InAs (F-43m) with Al on 3.12% of the In sites (5.6×10²⁰ cm⁻³), periodic array of neutral dopants, at the undoped r2SCAN+rVV10 lattice, no spin-orbit coupling by LAK on r2SCAN geometries (remark: not checked against measurements) => host-band free-carrier count per dopant 0.00
single Mg-for-Mo substitution 2.3 Å deep in the Mo/Si-terminated (110) slab of tetragonal MoSi2 by BEEF-vdW on rescaled rev-vdW-DF2 geometries (remark: the same calculation in rev-vdW-DF2 missed its lab check on pure metals) => E_f(Mg_Mo) with respect to solid Mg and Mo 2.99 eV, seg. energy (ref. like site at depth 4.6 Å, negative favors this site) -0.28 eV